Simulation summary

Q: What does r2SCAN+rVV10 give for acetylacetone (enol) adsorbed on bare monoclinic ZrO2(001) (molecular adsorption, coverage 0.93 nm⁻²) (remark: the surface is metastable, as it has a lower form; at best metastable, as a reacted form is lower in r2SCAN+rVV10; a bond of the surface opens)?
A: The shortest bond from adsorbate O to surface Zr is 2.20 Å and the shortest bond from adsorbate C to surface O is 1.37 Å.